Calculated properties

r²SCAN-D4//ωB97X-D3(BJ) run on electron-impact dissociative attachment of ReOCl3 gas forming ReOCl2 and Cl⁻ (remark: not checked against measurements) finished: thermochemical threshold energy at 0 K = -0.24 eV
ωB97M-V//ωB97X-D3(BJ) run on reaction SiCl(OH)3(g) + e⁻ → SiCl(OH)2⁻(g) + OH(g) (remark: not checked against measurements) finished: thermochemical threshold energy at 0 K = 3.64 eV
CCSD(T)//ωB97X-D3(BJ) run on dissociative electron ionisation of an isolated IrCl(PF3) molecule into IrCl⁺, neutral PF3 and 2 outgoing electrons (remark: not checked against measurements) finished: thermochemical threshold energy at 0 K = 11.46 eV
ωB97M-V//ωB97X-D3(BJ) run on gas-phase dissociative ionization e⁻ + Ir(CNMe) → Ir⁺ + CNMe + 2 e⁻, CNMe: methyl isocyanide (remark: not checked against measurements; a ground state's spin is unsure) finished: thermochemical threshold energy at 0 K = 11.38 eV
CCSD(T)//ωB97X-D3(BJ) run on gas-phase ion-pair dissociation e⁻ + SbOCl → SbO⁺ + Cl⁻ + e⁻ (remark: not checked against measurements) finished: thermochemical threshold energy at 0 K = 7.84 eV
r²SCAN-D4//ωB97X-D3(BJ) run on the gas-phase ion-pair formation e⁻ + SnMe(vinyl) → Sn(vinyl)⁺ + CH3⁻ + e⁻ (remark: not checked against measurements) finished: thermochemical threshold energy at 0 K = 9.12 eV
B2GP-PLYP-D3(BJ)//ωB97X-D3(BJ) run on gas-phase dissociative electron attachment e⁻ + TaEtCl → TaEt + Cl⁻ (remark: not checked against measurements; a ground state's spin is unsure) finished: thermochemical threshold energy at 0 K = 1.70 eV
CCSD(T)//ωB97X-D3(BJ) run on gas-phase dissociative electron attachment e⁻ + GeMe3(OH) → GeMe2(OH) + CH3⁻ (remark: not checked against measurements) finished: thermochemical threshold energy at 0 K = 3.41 eV
r²SCAN-D4//ωB97X-D3(BJ) run on gas-phase ion-pair dissociation e⁻ + TaO2I → TaO2⁺ + I⁻ + e⁻ (remark: not checked against measurements) finished: thermochemical threshold energy at 0 K = 8.93 eV
B2GP-PLYP-D3(BJ)//ωB97X-D3(BJ) run on gas-phase dissociative ionization e⁻ + Zr(NMe2)(OH) → Zr(NMe2) + OH⁺ + 2 e⁻ (remark: not checked against measurements; a ground state's spin is unsure) finished: thermochemical threshold energy at 0 K = 18.38 eV
r²SCAN-D4//ωB97X-D3(BJ) run on the gas-phase dissociative ionization e⁻ + c-Si5H10 → H9Si5⁺ (SMILES [SiH]1[SiH2][SiH2][SiH2][SiH2]1) + H + 2 e⁻, parent molecule: cyclopentasilane (remark: not checked against measurements) finished: thermochemical threshold energy at 0 K = 10.31 eV
r²SCAN-D4//ωB97X-D3(BJ) run on the gas-phase dissociative ionization e⁻ + IrF3 → IrF2 + F⁺ + 2 e⁻ (remark: not checked against measurements) finished: thermochemical threshold energy at 0 K = 21.16 eV
CCSD(T)//ωB97X-D3(BJ) run on gas-phase ion-pair formation e⁻ + P(tBu) → P⁻ + tBu⁺ + e⁻ (remark: not checked against measurements) finished: thermochemical threshold energy at 0 K = 8.50 eV
r²SCAN-D4//ωB97X-D3(BJ) run on gas-phase DI channel e⁻ + TeF6 → 2e⁻ + TeF5⁺ + F (remark: not checked against measurements) finished: thermochemical threshold energy at 0 K = 14.94 eV
r²SCAN-D4//ωB97X-D3(BJ) run on gas-phase dissociative ionization e⁻ + Rh(allyl)(CO) → Rh(allyl) + CO⁺ + 2 e⁻ (remark: not checked against measurements) finished: thermochemical threshold energy at 0 K = 16.17 eV
B2GP-PLYP-D3(BJ)//ωB97X-D3(BJ) run on gas-phase dissociative ionization e⁻ + SnMe3(OiPr) → SnMe2(OiPr)⁺ + CH3 + 2 e⁻ (remark: not checked against measurements) finished: thermochemical threshold energy at 0 K = 9.22 eV
PBE0-D3(BJ)//ωB97X-D3(BJ) run on electron-impact dissociative attachment of ScCl3(C2H4) gas forming ScCl2(C2H4) and Cl⁻ (remark: not checked against measurements) finished: thermochemical threshold energy at 0 K = 0.85 eV
B2GP-PLYP-D3(BJ)//ωB97X-D3(BJ) run on gas-phase ion-pair dissociation e⁻ + SnCl3(OCH2CF3) → SnCl2(OCH2CF3)⁺ (rearranged) + Cl⁻ + e⁻ (remark: not checked against measurements) finished: thermochemical threshold energy at 0 K = 8.18 eV
PBE0-D3(BJ)//ωB97X-D3(BJ) run on the gas-phase ion-pair formation e⁻ + InMe(OiPr) → InMe⁻ + OiPr⁺ (rearranged) + e⁻ (remark: not checked against measurements) finished: thermochemical threshold energy at 0 K = 7.30 eV
B2GP-PLYP-D3(BJ)//ωB97X-D3(BJ) run on gas-phase dissociative electron attachment e⁻ + GaEtCl → GaCl + C2H5⁻ (remark: not checked against measurements) finished: thermochemical threshold energy at 0 K = 1.02 eV
r²SCAN-D4//ωB97X-D3(BJ) run on gas-phase ion-pair formation e⁻ + AlCl(NMe2)2 → Al(NMe2)2⁺ + Cl⁻ + e⁻ (remark: not checked against measurements) finished: thermochemical threshold energy at 0 K = 7.99 eV
ωB97M-V//ωB97X-D3(BJ) run on gas-phase dissociative electron attachment e⁻ + CoCp(CO)(N2) → Co(CO)(N2) + Cp⁻ (remark: not checked against measurements; a ground state's spin is unsure) finished: thermochemical threshold energy at 0 K = 1.16 eV
PBE0-D3(BJ)//ωB97X-D3(BJ) run on reaction Mo(C6H6)(CO)(g) + e⁻ → Mo(C6H6)⁻(g) + CO(g) (remark: not checked against measurements) finished: thermochemical threshold energy at 0 K = 1.67 eV
B2GP-PLYP-D3(BJ)//ωB97X-D3(BJ) run on gas-phase DI channel e⁻ + SnH3I → 2e⁻ + SnH2I⁺ + H (remark: not checked against measurements) finished: thermochemical threshold energy at 0 K = 10.50 eV